## the gas-phase addition WOF4 + SiH2Cl2 → W(SiH2ClO)ClF4
ωB97X-D3(BJ) results
molar activation entropy from infinitely separated reactants along the singlet reaction path at 1 bar and 298 K: -173.6 J/(mol K)
ZPE(TS) − ΣZPE(isolated reactants) for the singlet path: 4.1 kJ/mol

## gas-phase protolysis Ti(N(CH3)2)4 + NH3 → Ti(N(CH3)2)3(NH2) + HN(CH3)2
ωB97X-D3(BJ) results
molar activation entropy from infinitely separated reactants along the singlet reaction path at 1 bar and 298 K: -171.2 J/(mol K)
ZPE(TS) − ΣZPE(isolated reactants) for the singlet path: 0.8 kJ/mol